DFT results

The band of the bend of OH bonded to Si (mixed with the Si-O stretch of OH bonded to Si; motion of the slab's own bonds; the higher in wavenumber of 2 such; 3 modes per cell) at the reacting site before the step O-SiMe3* + Si2Cl6 → O-Si(SiCl3)Cl2* + SiMe3Cl (earlier: SiMe3(NMe2) binds at O-H and loses NMe2 as HNMe2; SiCl3 = trichlorosilyl) on α-cristobalite SiO₂(101) surface with 4.9 single silanol groups per nm² (1.6 nm² surface cell) was studied in rev-vdW-DF2 (remark: not checked against measurements), where its infrared band strength per cell for out-of-plane polarisation equals 26 km/mol.